First-principles data

DFT (PBEsol) run on MgGe2TeO6 in Fm-3m (remark: doubtful) finished: hole mass (harmonic mean over directions) = 1.268 m_e
LAK run on ZrSnO4 in C2, (001) biaxial strain, ε = +0.5% (remark: doubtful) finished: hole mass (harmonic mean over directions) = 3.461 m_e